Calculated properties

ScBiSb2Te6 [Cm], sheet, 1 layer by rVV10 → hole eff. mass (directional harmonic avg.) 0.831 mₑ
Mo1 N3 Ta1 W1 [P3m1, No. 156], neutral point defect V_Mo, 24-atom host supercell by PBEsol → average outward displacement of the defect's nearest neighbors 0.034 Å, maximum host-atom displacement 0.093 Å
ordered MoS1.25Se0.75 [P3m1, No. 156], point defect As_S (site 3 of 5), doped with 20% arsenic by PBE → calculated HOMO-LUMO gap 0.000 eV
rhombohedral LaAlO3 [R-3c, No. 167], point defect Hf_La, substitution level 1/8 by r2SCAN → calculated largest gap near EF 4.622 eV, calculated HOMO-LUMO gap 0.000 eV [experiment: undoped LaAlO3 (perovskite, R-3c): band gap = 5.6 eV]
Cu3Au-type PtNi3 (111) surface, 6.2 Å thick layer by LDA → total magnetic moment per atom 0.61 μB/atom
Hf1 Pd1 Pt1 Si2 Zr1 (010) surface [Pmc2_1, No. 26], 7.5 Å thick layer by PBEsol → surface formation energy 2.49 J m⁻²
ordered Hf0.5Ti0.5O2 [Pmc2_1, No. 26], neutral point defect V_O (next to 2 Ti), supercell size: 24 atoms, reference: pure elements by PBEsol → defect formation energy 6.02 eV
Ag1 Na3 S2 [Ibam, No. 72], neutral point defect V_S, supercell size: 24 atoms, reference: pure elements by PBE (remark: doubtful: it includes the strain energy of another functional's geometry) → defect formation energy 3.23 eV
Mg2SnO4 [Pbam], (100) surface, 13.0 Å film by r2SCAN → surface formation energy 1.81 J m⁻²
ordered GaP0.8As0.2 [Imm2, No. 44] by PBE → effective mass of electrons 0.08 mₑ
Se1 Te2 Zn3 (100) surface [Imm2, No. 44], 4.2 Å thick layer by PBEsol → conduction band minimum below the vacuum level 3.08 eV
Co1 Ni2 Si6 [Immm, No. 71] by MACE-MPA-0 (machine-learned potential) → average volume per atom 13.2 Å3/atom
Hf1 O8 Ti1 V2 [Immm, No. 71] by PBEsol → formation energy from the elements -2.86 eV/atom
B2 PdAl (110) surface [Pm-3m, No. 221], 8.6 Å thick layer by PBE → electronic density of states near the Fermi level (within about 0.2 eV) 0.399 states/eV per atom
Cs1 H6 K1 Mn1 (110) surface [F-43m, No. 216], 12.0 Å thick layer by PBE → conduction band minimum below the vacuum level 2.86 eV
Nb1 S7 Se1 Ta3 [P3m1, No. 156], point defect I_Se, substitution level 1/4 by r2SCAN+D3(BJ) (remark: doubtful: the cells may differ in a second way, such as a distortion that only some of them made, so their differences needn't come from the stated change) → electronic density of states near the Fermi level (within about 0.4 eV) 0.516 states/eV per atom
L10 PdPt by r2SCAN (remark: doubtful) → electronic density of states near the Fermi level (within about 0.4 eV) 1.461 states/eV per atom, mixing energy relative to Pd and Pt in the Fm-3m structure -43.10 meV per atom
antifluorite K2O (110) surface, 9.0 Å thick layer by PBEsol → surface formation energy 0.34 J m⁻²
C1 Si5 Sn2 [P-42m, No. 111] by LDA (remark: doubtful: it includes the strain energy of another functional's geometry) → energy of mixing ΔE_mix (reference states: Sn3Si5 and Si5C3, both in space group P-43m) 224.5 meV per atom
Al2 Ga3 In1 Sb6 (10-10) surface [P31m, No. 157], 6.6 Å thick layer by PBEsol → average nearest-neighbor distance ⟨dNN⟩ 2.650 Å, distance between the top and bottom atomic planes of the slab 5.101 Å, minimum nearest-neighbour distance 2.612 Å
Be4CuCd [F-43m], neutral Cu vacancy, 24-atom cell by PBEsol (remark: doubtful) → electronic density of states near the Fermi level (within about 0.4 eV) 0.149 states/eV per atom
In6Se5S [Cm], sheet, 2 layers by r2SCAN+D3(BJ) → cleavage energy Ecl 0.26 J m⁻²
scheelite SrWO4 [I4_1/a, No. 88], vanadium substitutional on W, substitution level 1/4 by PBEsol (remark: doubtful: it relaxed to a cell whose proportions differ from the given one's by over 8%) → total spin moment per cell 1 Bohr magnetons, highest spin magnetic moment among all atomic sites 0.176 Bohr magnetons
In2PBi [R3m], (11-20) surface, 6.6 Å film by PBEsol → surface formation energy 0.41 J m⁻²